We ran binary-encounter-Bethe (BEB) theory on G0W0 levels//ωB97X-D3(BJ) on gaseous RuClBr2 (name: dibromochlororuthenium) (remark: not checked against measurements) and found that its total electron ionization cross section at 10 eV is 0.0263 Å², its total electron ionization cross section at 12 eV is 0.749 Å², its total electron ionization cross section at 15 eV is 3.49 Å², its total electron ionization cross section at 20 eV is 7.81 Å², its total electron ionization cross section at 30 eV is 13.0 Å² and its total electron ionization cross section at 50 eV is 16.7 Å². When gaseous SnF(NH2) (name: amidofluorotin) is calculated with binary-encounter-Bethe (BEB) theory on Hartree-Fock orbitals with an ωB97M-V threshold (remark: not checked against measurements), the total electron ionization cross section at 10 eV is 0.0170 Å², the total electron ionization cross section at 12 eV is 0.585 Å² and the total electron ionization cross section at 15 eV is 1.40 Å². We ran binary-encounter-Bethe (BEB) theory on G0W0 levels//ωB97X-D3(BJ) on gaseous RuI2(CO)4 (name: tetracarbonyldiiodoruthenium) (remark: not checked against measurements) and found that its total electron ionization cross section at 10 eV is 1.10 Å², its total electron ionization cross section at 12 eV is 3.49 Å², its total electron ionization cross section at 15 eV is 7.21 Å², its total electron ionization cross section at 20 eV is 12.6 Å², its total electron ionization cross section at 30 eV is 20.8 Å² and its total electron ionization cross section at 50 eV is 26.9 Å². We ran binary-encounter-Bethe (BEB) theory on G0W0 levels//ωB97X-D3(BJ) on gaseous AsH (name: arsenic monohydride) (remark: not checked against measurements) and found that its total electron ionization cross section at 10 eV is 0.0825 Å², its total electron ionization cross section at 12 eV is 0.573 Å², its total electron ionization cross section at 15 eV is 1.52 Å², its total electron ionization cross section at 20 eV is 2.72 Å², its total electron ionization cross section at 30 eV is 4.15 Å² and its total electron ionization cross section at 50 eV is 4.82 Å². We ran binary-encounter-Bethe (BEB) theory on G0W0 levels//ωB97X-D3(BJ) on gaseous GeH2(tBu) (name: (tert-butyl)dihydridogermanium) (remark: not checked against measurements) and found that its total electron ionization cross section at 10 eV is 0.340 Å², its total electron ionization cross section at 12 eV is 0.946 Å², its total electron ionization cross section at 15 eV is 2.81 Å², its total electron ionization cross section at 20 eV is 6.76 Å², its total electron ionization cross section at 30 eV is 12.2 Å² and its total electron ionization cross section at 50 eV is 16.0 Å². When gaseous Fe(CO)2(NO)2 (name: dicarbonyldinitrosyliron) is calculated with binary-encounter-Bethe (BEB) theory on Hartree-Fock orbitals with an ωB97M-V threshold (remark: not checked against measurements; its ionization threshold is unsure; spin-contaminated), the total electron ionization cross section at 10 eV is 0.111 Å², the total electron ionization cross section at 12 eV is 0.433 Å², the total electron ionization cross section at 15 eV is 1.06 Å², the total electron ionization cross section at 20 eV is 2.47 Å², the total electron ionization cross section at 30 eV is 6.16 Å² and the total electron ionization cross section at 50 eV is 10.3 Å². When gaseous GeH2(GeH3) (name: (germyl)dihydridogermanium) is calculated with binary-encounter-Bethe (BEB) theory on G0W0 levels//ωB97X-D3(BJ) (remark: not checked against measurements), the total electron ionization cross section at 10 eV is 0.297 Å², the total electron ionization cross section at 12 eV is 0.843 Å², the total electron ionization cross section at 15 eV is 2.60 Å², the total electron ionization cross section at 20 eV is 5.21 Å², the total electron ionization cross section at 30 eV is 8.34 Å² and the total electron ionization cross section at 50 eV is 9.90 Å². When gaseous Rh(thd)(CO)2 (name: dicarbonyl(2,2,6,6-tetramethyl-3,5-heptanedionato)rhodium) is calculated with binary-encounter-Bethe (BEB) theory on G0W0 levels//ωB97X-D3(BJ) (remark: not checked against measurements), the total electron ionization cross section at 10 eV is 0.643 Å², the total electron ionization cross section at 12 eV is 2.06 Å², the total electron ionization cross section at 15 eV is 6.08 Å², the total electron ionization cross section at 20 eV is 15.5 Å², the total electron ionization cross section at 30 eV is 29.9 Å² and the total electron ionization cross section at 50 eV is 42.1 Å². When gaseous RuCp(SiH3)(CO)2 (name: dicarbonyl(cyclopentadienyl)(silyl)ruthenium) is calculated with binary-encounter-Bethe (BEB) theory on G0W0 levels//ωB97X-D3(BJ) (remark: not checked against measurements), the total electron ionization cross section at 10 eV is 0.486 Å², the total electron ionization cross section at 12 eV is 1.87 Å², the total electron ionization cross section at 15 eV is 4.74 Å², the total electron ionization cross section at 20 eV is 10.6 Å², the total electron ionization cross section at 30 eV is 19.3 Å² and the total electron ionization cross section at 50 eV is 26.4 Å². We ran binary-encounter-Bethe (BEB) theory on G0W0 levels//ωB97X-D3(BJ) on gaseous CuCl(NH3) (name: amminechlorocopper) (remark: not checked against measurements) and found that its total electron ionization cross section at 10 eV is 0.217 Å², its total electron ionization cross section at 12 eV is 0.897 Å², its total electron ionization cross section at 15 eV is 2.01 Å², its total electron ionization cross section at 20 eV is 3.70 Å², its total electron ionization cross section at 30 eV is 6.45 Å² and its total electron ionization cross section at 50 eV is 9.16 Å². We ran binary-encounter-Bethe (BEB) theory on G0W0 levels//ωB97X-D3(BJ) on gaseous MoCl3(OEt) (name: trichloro(ethoxo)molybdenum) (remark: not checked against measurements) and found that its total electron ionization cross section at 10 eV is 0.185 Å², its total electron ionization cross section at 12 eV is 0.603 Å², its total electron ionization cross section at 15 eV is 3.20 Å², its total electron ionization cross section at 20 eV is 8.43 Å², its total electron ionization cross section at 30 eV is 15.6 Å² and its total electron ionization cross section at 50 eV is 21.3 Å². We ran binary-encounter-Bethe (BEB) theory on G0W0 levels//ωB97X-D3(BJ) on gaseous Ge(SH)3 (name: tris(sulfanyl)germanium) (remark: not checked against measurements) and found that its total electron ionization cross section at 10 eV is 0.283 Å², its total electron ionization cross section at 12 eV is 1.54 Å², its total electron ionization cross section at 15 eV is 4.22 Å², its total electron ionization cross section at 20 eV is 8.44 Å², its total electron ionization cross section at 30 eV is 13.5 Å² and its total electron ionization cross section at 50 eV is 16.6 Å². We ran binary-encounter-Bethe (BEB) theory on G0W0 levels//ωB97X-D3(BJ) on gaseous Ta(OMe)5 (name: pentamethoxotantalum) (remark: not checked against measurements) and found that its total electron ionization cross section at 10 eV is 0.00214 Å², its total electron ionization cross section at 12 eV is 1.06 Å², its total electron ionization cross section at 15 eV is 3.58 Å², its total electron ionization cross section at 20 eV is 9.79 Å², its total electron ionization cross section at 30 eV is 19.0 Å² and its total electron ionization cross section at 50 eV is 27.1 Å². When gaseous GeH3Ph (name: phenylgermane) is calculated with binary-encounter-Bethe (BEB) theory on G0W0 levels//ωB97X-D3(BJ) (remark: not checked against measurements), the total electron ionization cross section at 10 eV is 0.229 Å², the total electron ionization cross section at 12 eV is 1.02 Å², the total electron ionization cross section at 15 eV is 3.37 Å², the total electron ionization cross section at 20 eV is 7.64 Å², the total electron ionization cross section at 30 eV is 13.7 Å² and the total electron ionization cross section at 50 eV is 18.1 Å². We ran binary-encounter-Bethe (BEB) theory on G0W0 levels//ωB97X-D3(BJ) on gaseous TeCl(SH) (name: chloro(sulfanyl)tellurium) (remark: not checked against measurements) and found that its total electron ionization cross section at 10 eV is 0.362 Å², its total electron ionization cross section at 12 eV is 1.25 Å², its total electron ionization cross section at 15 eV is 3.40 Å², its total electron ionization cross section at 20 eV is 6.70 Å², its total electron ionization cross section at 30 eV is 10.7 Å² and its total electron ionization cross section at 50 eV is 13.1 Å².